monoclinic zirconium oxide, copper interstitial (Cu_i), in the lowest form on its migration path by GGA-PBEsol (remark: not checked against measurements) → min eig(Pij), elastic dipole tensor, q = +1, EF − E_VBM = 0 (positive for expansion) 2.9 eV, middle eigenvalue of the elastic dipole tensor, charge state +1, EF at the valence band maximum (positive for lattice expansion) 5.6 eV, largest elastic dipole eigenvalue at charge +1, Fermi energy at the valence-band maximum (positive if the lattice expands) 12.3 eV